First-principles data

Compound & Space group & Method & Result \\
\hline
AuSn$_{3}$Sb$_{2}$ & Immm & r2SCAN+rVV10 & unscreened plasma frequency 7.61 eV; root mean square (RMS) electron velocity on the Fermi surface 11.0 ×10⁵ m/s; figure of merit ρ$_{0λ}$ 9.91 ×10⁻¹⁶ Ω m²; smallest intraband plasma frequency 7.30 eV; ω$_{p}$,max 8.14 eV; ρλ product along the best axis 8.64 ×10⁻¹⁶ Ω m² \\
Sc$_{3}$ZrCo$_{4}$ & P4/mmm & r²SCAN & C$_{11}$ 203 GPa; C$_{12}$ 71.2 GPa; C$_{13}$ 59.3 GPa; C$_{33}$ 213 GPa; C$_{44}$ 64.8 GPa; C$_{66}$ 77.8 GPa \\
Ti$_{3}$Au$_{2}$Al & P4/mmm & r²SCAN & volume-normalised absorption cross-section of a small spherical particle in water over 400–700 nm 17 μm²/μm³; volume-normalised absorption cross-section of a small spherical particle in water over 700–1350 nm 6.3 μm²/μm³ \\
LaCoGa$_{2}$ & Cmcm & r²SCAN & K$_{0}$ 80 GPa \\